formula	symmetry	case	functional	remark	result
Ni1 Sn5 Y3	No. 157	neutral Sn vacancy (10-fold site), 27-atom simulation cell, with respect to the elemental phases	DFT (PBEsol)	-	energy of formation 0.93 eV
ScNi9Ge2	P4/mmm	Sn substituting for Ge, 1 in 8	DFT (PBEsol)	-	density of states within about 0.4 eV of the Fermi energy 0.809 states/eV per atom
Cr1 Hf2 Si2	No. 127	-	optB86b-vdW	doubtful: it includes the strain energy of another functional's geometry	enthalpy of formation -0.62 eV per atom
KBiSTe	R3m	-	DFT (LDA)	doubtful: it includes the strain energy of another functional's geometry	enthalpy of formation -0.80 eV per atom
Ga2 Hg1 Se2 Te2	No. 5	S incorporated on the Te sublattice, substituted fraction x = 1/10	PBE0	-	calculated largest eigenvalue gap in the neighborhood of the Fermi level 2.098 eV; calculated highest occupied to lowest unoccupied eigenvalue gap 2.098 eV
Ba2 Na1 Ni3 O6	No. 69	neutral Ba vacancy (8-fold site), 24-atom simulation cell, with respect to the elemental phases	DFT (PBEsol)	-	energy of formation 6.58 eV
LaCoSi3	I4mm	Sr substituting for La, 1 in 5	DFT (PBEsol)	-	ΔE_sub 1.23 eV
Cl3 Tl1 Zn1	No. 12	(001) face, 4.9 Å thick layer	HSE12	-	calculated bandgap energy 5.73 eV
Au1 Mg4 Pt1 Rh2	No. 166	(10-10) face, 5.1 Å thick layer	r2SCAN+SOC	-	calculated bandgap energy 0.00 eV
S4 Se3 Sn4 Te1	No. 6	neutral Li interstitial, 24-atom simulation cell, with respect to the elemental phases	PET-MAD-S 1.6 (machine-learned potential)	doubtful: it includes the strain energy of another functional's geometry	energy of formation -2.03 eV
Y3Sc2In2N7	R3m	Ca substituting for Y (site 1 of 3), 1 in 9	r2SCAN+D3(BJ)-ATM	-	ΔE_sub 2.50 eV
Mg3ZnO4	P4/nmm	(100) surface, 6.0 Å film	r2SCAN+rVV10	-	ionisation energy 4.68 eV
At2 Br1	No. 5	2D slab, 1L nanosheet	HSE06+D3(BJ)	-	calculated E_g (direct) 1.888 eV; hole effective mass (harmonic mean over directions) 1.262 mₑ
Cu1 Pd2 Ta1	No. 139	-	EAM (force field)	doubtful: it relaxed to a cell whose proportions differ from the given one's by over 8%	V/N 14.8 Å³ per atom
Hf3 N7 Ti3 V1	No. 160	Mo incorporated on the Hf sublattice (site 1 of 3), dopant: Mo, 11.1%	DFT (r2SCAN)	doubtful: the cells may differ in a second way, such as a distortion that only some of them made, so their differences needn't come from the stated change	a-axis length 3.082 angstrom; c 52.41 angstrom; average bond length at the dopant site (6 nearest neighbors) 2.243 angstrom; relative change in volume per atom -0.366 %
Ir3 Zn7	No. 12	(100) face, 20.0 Å thick layer	DFT (PBEsol)	-	density of states within about 0.2 eV of the Fermi energy 0.328 states/eV per atom
stannite Cu2HgGeS4	I-42m	Si substituting for Cu, 1 in 8	PET-OMat-S (machine-learned potential)	-	ΔE_sub 2.31 eV
HfNbNiSi2	C2/m	neutral Hf interstitial, 30-atom cell, from the pure elements	r2SCAN+SOC	doubtful: it includes the strain energy of another functional's geometry	energy of formation 5.07 eV
Ba3 Ga2 Pd2	No. 71	(010) face, 9.8 Å thick layer	vdW-DF-cx	doubtful: it includes the strain energy of another functional's geometry	surface energy σ 0.87 J/m2
Hf4 Ti1 Zn5	No. 123	(101) face, 9.5 Å thick layer	BEEF-vdW	doubtful: it includes the strain energy of another functional's geometry	surface energy σ 1.99 J/m2
half-Heusler HfPtPb	-	-	hybrid DFT (HSE06)	doubtful: it includes the strain energy of another functional's geometry	enthalpy of formation -0.87 eV per atom
Pt2S3	C2/m	B substituting for S (site 3 of 3), 1 in 18	GAM	doubtful: it includes the strain energy of another functional's geometry	ΔE_sub 0.11 eV
Cr1 Ni5	No. 189	(10-10) face, 14.7 Å thick layer	hybrid DFT (HSE06)	-	density of states within about 0.2 eV of the Fermi energy 0.237 states/eV per atom; spin polarization ratio near the Fermi energy -12.63 %; largest local spin magnetic moment μ_spin 3.252 Bohr magnetons
Br1 Cl1 H6 K4 Pd2	No. 44	-	DFT (LDA)	-	CBM effective mass 0.64 mₑ